First-principles data

At the RPBE//rev-vdW-DF2 level, N adatom on Rh(111) already carrying 11.9 F atoms/nm² (1.01 nm² surface supercell) (remark: the same calculation in rev-vdW-DF2 missed its lab check on clean surfaces) shows an E_f (vs. NH3(g), H2(g)) of 1.69 eV and an adsorption energy difference from the bare surface (positive if weaker) of 0.92 eV.
At the optB88-vdW//rev-vdW-DF2 level, the Si-terminated MoSi2(10-11) slab (hexagonal bulk structure) with C2H5 adsorbed (remark: the same calculation in rev-vdW-DF2 missed its lab check) shows an E_f (vs. CH4(g), H2(g)) of 0.58 eV.
According to HSE06 (relaxed in HSE06), one Cl atom replacing one O atom in a-InGaZnO4 at a reduced density of 5.24 g/cm³ (where the host O had bonds of 1.82 Å to Ga and 2.15 and 2.19 Å to In, Fermi level at the bottom of the conduction band, with respect to 1/2 Cl2 and 1/2 O2) (remark: a learned potential made the glass; not checked against measurements; one site in one model; includes a lasting rearrangement of the glass) has a formation energy in charge state -1 of 2.30 eV.
At the r2SCAN level, interstitial H near the interface of amorphous Hf0.5Zr0.5O2 on amorphous SiO2 (1.3 Å into the amorphous SiO2 from interface 1, bonded to 1 O at charge +1, bonded to 1 Si at charge -1, Fermi level at the VBM of amorphous Hf0.5Zr0.5O2, against H2 molecules) (remark: one site in one model; its depth differs with its charge; not checked against measurements) shows a defect formation energy in charge state -1 of 3.46 eV.
According to rev-vdW-DF2, SiH3SiH2 on Cl/Mo(110) at an Cl precoverage of 5.3 atoms/nm² (1.12 nm² surface supercell) (remark: this method missed its lab check on clean surfaces; the layer rearranges into a higher form than its reference, and a lower one may exist; an adsorbate has partly split; an adsorbed state may be short-lived) has an E_f (vs. SiH4(g), H2(g)) of -1.93 eV and an adsorption energy difference from the bare surface (positive if weaker) of 0.31 eV.
According to HSE06, V_O near the SiO2/4H-SiC(11-20) interface (3.9 Å into the amorphous SiO2 from interface 1, at a site bonded to 2 Si, Fermi level at the VBM of 4H-SiC, against O2 molecules) (remark: one site in one model; not converged with the cell's size; not checked against measurements) has a defect formation energy in charge state +2 of 6.31 eV.
According to optB88-vdW//rev-vdW-DF2, CH2 adsorbed on Ir(111) precovered with 5.8 I per nm² (1.03 nm² cell) (remark: the same calculation in rev-vdW-DF2 missed its lab check on clean surfaces; an adsorbed state may be short-lived) has an E_f (vs. CH4(g), H2(g)) of 1.07 eV and an adsorption energy difference from the bare surface (positive if weaker) of 0.38 eV.
According to DD-PBE0, the nitrogen-on-oxygen substitutional defect in amorphous indium-gallium-zinc oxide (In:Ga:Zn molar ratio of 2:1:3) (where the host O had bonds of 1.89 Å to Ga and 2.09 and 2.19 Å to In, Fermi level at the bottom of the conduction band, with respect to 1/2 N2 and 1/2 O2) (remark: a learned potential made the glass; not checked against measurements, and a related check on crystals missed; one site in one model; may include the glass's own relaxation) has a formation energy in charge state +1 of 5.13 eV and a formation energy in charge state -1 of 3.85 eV.
According to r2SCAN, N on O's site in amorphous In-Ga-Zn oxide (In:Ga:Zn = 2:1:2) (at an O site originally bonded to Zn at 1.96 Å, In at 2.10 Å, In at 2.18 Å, In at 2.33 Å, Fermi level at the conduction band minimum, against ½N2 and ½O2) (remark: a learned potential made the glass; not checked against measurements, and a related check on crystals missed; a single hole may be bound too weakly; one site in one model; may include the glass's own relaxation) has a formation energy in charge state 0 of 4.71 eV.
At the optB88-vdW//rev-vdW-DF2 level, SiHN(C(CH3)(NCH(CH3)2))(CH(CH3)2)/Cu(111) (remark: the same calculation in rev-vdW-DF2 missed its lab check) shows a formation energy relative to CH4(g), NH3(g), SiH4(g) and H2(g) of 5.48 eV.
According to HSE06, the fluorine-on-oxygen substitutional defect in amorphous indium-gallium-zinc oxide (In:Ga:Zn molar ratio of 1:1:4) (original O coordination: 1 Ga at 1.84 Å, 2 Zn at 1.99 and 2.25 Å, 1 In at 2.18 Å, electron chemical potential at the CBM, referred to half a molecule each of F2 and O2) (remark: a learned potential made the glass; not checked against measurements; one site in one model) has a formation energy in charge state +1 of -0.51 eV.
At the HSE06 (relaxed in HSE06) level, O_i in a-In-Ga-Zn-O (In:Ga:Zn = 2:3:1) (peroxide dumbbell when relaxed at charge 0, O–Ga bonds of 1.93/1.96 Å at one end and 2.00/2.07 Å at the other, εF at CBM, vs. ½O2) (remark: a learned potential made the glass; not checked against measurements, and a related check on crystals missed; one site in one model) shows a formation energy in charge state 0 of 1.01 eV.
At the RPBE//rev-vdW-DF2 level, CH3C(CH)O on the N/Ti-terminated (100) surface of TiN (remark: the same calculation in rev-vdW-DF2 missed its lab check) shows a formation energy w.r.t. CH4(g) + H2O(g) + H2(g) of 3.53 eV.
At the optB88-vdW//rev-vdW-DF2 level, SiBr2Cl adsorbed on Si-terminated Mo3Si(110) (remark: the same calculation in rev-vdW-DF2 missed its lab check) shows a formation energy relative to HCl(g), SiH4(g), HBr(g) and H2(g) of -4.05 eV.
According to optB88-vdW//rev-vdW-DF2, Al(CH3CH(CH2)CH3)I adsorbed on Al-terminated Al3Ta(110) (remark: the same calculation in rev-vdW-DF2 missed its lab check) has a formation energy relative to Al(s), CH4(g), HI(g) and H2(g) of 0.13 eV.
At the HSE06 level, O_i in a-In-Ga-Zn-O (In:Ga:Zn = 1:3:6) (at a site where it rests at charge 0 as a peroxide ion, with O bonded to Zn at 1.92 Å, Zn at 1.95 Å, Zn at 2.24 Å, and O bonded to Zn at 1.98 Å, Zn at 2.10 Å, Fermi level at the conduction band minimum, against ½O2) (remark: a learned potential made the glass; not checked against measurements, and a related check on crystals missed; one site in one model; includes a lasting rearrangement of the glass) shows a formation energy in charge state -2 of -0.99 eV.
At the r2SCAN+rVV10//rev-vdW-DF2 level, cyclo[CCHCH(O)CH2CH2CH] adsorbed on W(110) (remark: the same calculation in rev-vdW-DF2 missed its lab check) shows a formation energy w.r.t. H2O(g) + CH4(g) + H2(g) of 3.95 eV.
According to DD-PBE0, interstitial Cl in amorphous In-Zn oxide (In:Zn = 1:1) (at a site where it rests at charge -1 as a chloride ion, with Cl bonded to In at 2.59 Å, Zn at 2.73 Å, Zn at 2.74 Å, In at 2.85 Å, Fermi level at the conduction band minimum, against ½Cl2) (remark: a learned potential made the glass; not checked against measurements; one site in one model) has a formation energy in charge state -1 of -0.85 eV.
At the HISS level, interstitial H near the interface of monoclinic HfO2(001) on amorphous SiO2 (1.6 Å into the amorphous SiO2 from interface 1, bonded to 1 O at charge +1, bonded to 1 Si at charge -1, Fermi level at the VBM of monoclinic HfO2, against H2 molecules) (remark: one site in one model; not checked against measurements) shows a defect formation energy in charge state +1 of -4.84 eV.
At the HISS level, extra F atom at an interstitial site near the amorphous HfO2/amorphous InGa3Zn2O8 interface (0.1 Å into the amorphous HfO2 from interface 1, bonded to 1 Hf + 1 Zn at charge +1, bonded to 2 Hf + 1 Zn at charge -1, Fermi level at the VBM of amorphous InGa3Zn2O8, against F2 molecules) (remark: one site in one model; not checked against measurements) shows a defect formation energy in charge state +1 of -2.92 eV, a defect formation energy in charge state 0 of -1.00 eV and a defect formation energy in charge state -1 of 0.84 eV.
At the HSE06 (relaxed in HSE06) level, one added water molecule (whole or as two hydroxyls) in amorphous In-Ga-Zn oxide (In:Ga:Zn = 2:1:1) (at a site beside a void where it rests at charge 0 as a whole molecule, with O bonded to Zn at 2.11 Å, Fermi level at the conduction band minimum, against water vapour) (remark: a learned potential made the glass; not checked against measurements, and a related check on crystals missed; without dispersion; one site in one model) shows a formation energy in charge state 0 of -0.89 eV.
At the optB88-vdW//rev-vdW-DF2 level, CNH2 adsorbed on the Ru (0001) facet (remark: the same calculation in rev-vdW-DF2 missed its lab check) shows a formation energy w.r.t. CH4(g) + NH3(g) + H2(g) of 0.54 eV.
According to optB88-vdW//rev-vdW-DF2, CH2CHN(CH2)CH2 adsorbed on Si-terminated NiSi2(111) (remark: the same calculation in rev-vdW-DF2 missed its lab check) has a formation energy w.r.t. CH4(g) + NH3(g) + H2(g) of 3.48 eV.
According to rev-vdW-DF2, CH3NC(CH3)NCH adsorbed on the Ni (111) facet (remark: this method missed its lab check) has a formation energy w.r.t. CH4(g) + NH3(g) + H2(g) of 3.99 eV.